tetragonal Zn₂SeS [P4̄m2, No. 115] / WC / energy of mixing from ZnS and ZnSe in the F-43m structure: 10.39 meV/atom
Zn4Se3S [P-43m] / PET-MAD-S 1.6 (machine-learned potential) / energy of mixing from ZnS and ZnSe in the F-43m structure: 7.934 meV/atom